Computed values

Rh₂SnAs in P2₁/c
functional: DFT (r2SCAN)
spin polarisation of the current, negative for the minority spin: 0.00 %
lowest plasma frequency of any direction: 1.48 eV
highest plasma frequency of any direction: 2.63 eV
resistivity times mean free path: 54.0 10⁻¹⁶ Ω m²
resistivity times mean free path, along the best axis: 33.4 10⁻¹⁶ Ω m²
resistivity times mean free path, along the worst axis: 86.0 10⁻¹⁶ Ω m²

LuMoO₄ in P2/c
functional: r2SCANh
formation energy: -2.9 eV per atom

Cs2LiNbSe4 in Fddd
functional: hybrid DFT (HSE06)
calculated least direct gap: 2.69 eV

BaRh₅As₃ in Cmcm
functional: DFT (r2SCAN)
resistivity at 300 K: 107 μΩ cm

Ti₂AlSi₃ in Amm2
functional: G0W0@r2SCAN
lifetime of electrons at 2 eV by G0W0: 9.2 fs
inelastic mean free path of electrons at 2 eV by G0W0: 2.3 nm
inelastic mean free path of electrons at 5 eV by G0W0: 0.88 nm
lifetime of holes at 2 eV by G0W0: 8.6 fs
inelastic mean free path of holes at 2 eV by G0W0: 4.2 nm

Sc₅SbSe₄ in C2/m
functional: DFT (r2SCAN)
net magnetic moment: 0.0 μB per atom

SnS2 in Fd-3m
functional: r2SCAN+rVV10
density: 4.36 g/cm³
energy above competing phases: -81 meV/atom
cohesive energy: 3.69 eV/atom
experimental value: SnS2 (P-3m1): cohesive energy = 3.49 eV per atom (heats of formation); SnS2 (hexagonal, P-3m1): density = 4.51 g/cm³

YMoN2 in P-1
functional: DFT (r2SCAN)
net magnetic moment: 0.0 μB per atom

ZnGa₂GeN₄ in I-42m
functional: r2SCAN+rVV10
density: 6.12 g/cm³
energy above competing phases: 5 meV/atom
cohesive energy: 4.40 eV/atom

Pd2InGa in P63/mmc, (10-13) surface
functional: DFT (r2SCAN)
work function: 4.5 eV

LiGdCl₄ in I4₁/a
functional: DFT (r2SCAN)
formation energy: -2.4 eV per atom

copper chromate (CuCrO₄) in P-1
functional: r2SCAN+U
remark: without scattering by spins
lattice thermal conductivity along a at 300 K by the Boltzmann equation in r2SCAN+U: 3.86 W/(m K)
lattice thermal conductivity along b at 300 K by the Boltzmann equation in r2SCAN+U: 4.06 W/(m K)
lattice thermal conductivity along c at 300 K by the Boltzmann equation in r2SCAN+U: 3.20 W/(m K)
lattice thermal conductivity in its best direction at 300 K by the Boltzmann equation in r2SCAN+U: 6.77 W/(m K)
mean lattice thermal conductivity with one isotope of each element at 300 K by the Boltzmann equation in r2SCAN+U: 4.51 W/(m K)

Ni₃₄Mn₃O₄₀ in I4/mmm
functional: Boltzmann equation in r2SCAN+U
mean width of the phonons, as a share of their frequency, at 300 K by the Boltzmann equation in r2SCAN+U: 1.46 %

MgGa₂SiN₄ in I-42m
functional: Boltzmann equation in r2SCAN
share of the lattice thermal conductivity that is tunnelling between modes at 300 K by the Boltzmann equation in r2SCAN: 0.16 %
ratio of the best direction's lattice thermal conductivity to the worst's at 300 K by the Boltzmann equation in r2SCAN: 1.10
lattice thermal conductivity in its worst direction at 300 K by the Boltzmann equation in r2SCAN: 80.96 W/(m K)
mean width of the phonons, as a share of their frequency, in r2SCAN at 300 K: 0.4 %
mean lattice thermal conductivity at 300 K by the Boltzmann equation in r2SCAN: 86.31 W/(m K)

Li₂MgSiS₄ in Pmn2₁
functional: derived from AMSET without the carriers' screening of phonons (r2SCAN's bands fitted to HSE06's, with spin-orbit coupling), and from the phonons' Boltzmann equation (r2SCAN+rVV10)
peak figure of merit with holes at 600 K for the lattice scaled from 300 K: 0.0312

Y₃PtO in Cmcm
functional: DFT (r2SCAN)
net magnetic moment: 0.0 μB per atom